{"formula": "[Ru(NH₃)₃(OH)(H₂O)₂]+ in water", "case": "octahedral structure, 2S + 1 = 1", "xc": "B3LYP-D4/C-PCM with no outer waters", "shortest bond length from Ru to ammonia [Å]": 2.109, "longest bond length from Ru to ammonia [Å]": 2.146, "bond length from Ru to hydroxide [Å]": 2.095, "shortest bond length from Ru to water [Å]": 2.221, "longest bond length from Ru to water [Å]": 2.228}